{"formula": "Ga3AsPSb", "sg": "No. 1", "xc": "PBEsol+D3", "energy of mixing from Ga3As2Sb and Ga3P2Sb in the Imm2 structure [meV/atom]": 1.605}